Calculated properties

OH-terminated amorphous SiO$_{2}$ (4.1 OH nm⁻²), reaction OH* + CF3COOH → O2CCF3* + H2O, in-plane cell area 1.45 nm² by r²SCAN+rVV10 (remark: one patch of a glass that a learned potential made; the slab has a lower form) → Si–O bond length of the newly formed bond in the product 1.67 angstrom
(2×1) Si(100) with one hydrogen atom chemisorbed on each atom of the surface dimers, etch step (*Si)2(*SiH)SiH + H2O2(g) → (*Si)2SiH(OH) + *SiH(OH) (H2O2 breaking the Si-Si dimer bond; biaxially strained by +2%), A$_{cell}$ = 1.23 nm² by r²SCAN+rVV10 → length of the new Si-O bond in the product (shorter of two) 1.63 Å, length of the new Si-O bond in the product (longer of two) 1.68 Å
β-Si3N4(0001) with 6.0 NH2 and 6.0 NH per nm², etch step (*N)2(*NH)SiF + HCOOH(g) → (*N)2SiF(OCHO)···*NH2 (HCOOH adding across the Si-N back bond (to *NH)), 1.50 nm² cell by r²SCAN+rVV10 → new Si–O bond length in the product 2.05 angstrom, new N–H bond length in the product 1.05 angstrom
H/Si$_{0.5}$Ge$_{0.5}$(100)-(2×1) at a coverage of one H on each dimer atom, etch step (*Ge)2(*GeH)SiH + H2O(g) → (*Ge)(*GeH)SiH(OH) + *GeH (H2O breaking the Si-Ge back bond), Si center, neighbors before reaction H (1.49 Å), Ge (2.38 Å), Ge (2.39 Å) and Ge (2.45 Å), scission of the 2.39 Å bond, 1.22 nm² cell by r²SCAN+rVV10 (remark: one random arrangement of the alloy) → new Si-O bond length in the product 1.66 angstrom, new Ge-H bond length in the product 1.54 angstrom
a-Si$_{2}$N$_{2}$O (NH$_{2}$: 1.7 nm⁻², OH: 3.4 nm⁻², NH: 3.4 nm⁻²), reaction O-H* + SiH4 → O-SiH3* + H2, in-plane cell area 1.18 nm² by r²SCAN+rVV10 (remark: its edge-sharing tetrahedra may be unusually reactive; one patch of a glass that a learned potential made; the slab has a lower form) → Si–O bond length of the newly formed bond in the product 1.62 angstrom
TiN(111), with a full layer of O in the places of the next N, and H on one O in three, reaction O-H* + Si(nPr)(OMe)3 → O-Si(nPr)(OMe)2* + MeOH (Si(nPr)(OMe)3 = trimethoxy(propyl)silane), 0.93 nm² cell by r²SCAN+rVV10 → Si–O bond length of the newly formed bond in the product 1.66 angstrom
adsorbate-free amorphous Al$_{2}$O$_{3}$, reaction SiMe3(NMe2) → SiC4H12N* + CH3* (SiMe3(NMe2) = (dimethylamino)trimethylsilane), in-plane cell area 1.11 nm² by r²SCAN+rVV10 (remark: one patch of a glass that a learned potential made) → Si–O bond length of the newly formed bond in the product 1.66 angstrom
OH-terminated amorphous HfO$_{2}$ (6.7 OH nm⁻²), reaction SiH3Me → SiH2Me* + H* (SiH3Me = methylsilane), in-plane cell area 1.19 nm² by r²SCAN+rVV10 (remark: one patch of a glass that a learned potential made; the product is barely a minimum) → Si–O bond length of the newly formed bond in the product 1.67 angstrom, H–Hf bond length of the newly formed bond in the product 1.92 angstrom